1. LuSi (lutetium monosilicide) (space group #63), V_Lu–V_Si complex: RPBE (remark: the same calculation in r2SCAN missed its lab check on diffusion in compounds) E_f,eff (300 °C, stoichiometric composition) 3.05 eV
2. Ni3Si (space group Pm-3m), 0.2 at.% excess Si: PBEsol + transition-state theory with r2SCAN vibrations (remark: the same calculation in r2SCAN missed its lab check on diffusion in compounds) -d ln D/d(1/kBT) at 300 °C, D being the net-transport (not tracer) diffusivity of Ni 2.34 eV, base-10 logarithm of the net-transport diffusion coefficient of nickel, as distinct from its tracer value, in cm²/s at 100 °C -33.3, base-10 logarithm of the net-transport diffusion coefficient of nickel, as distinct from its tracer value, in cm²/s at 300 °C -22.6, base-10 logarithm of the net-transport diffusion coefficient of nickel, as distinct from its tracer value, in cm²/s at 400 °C -19.5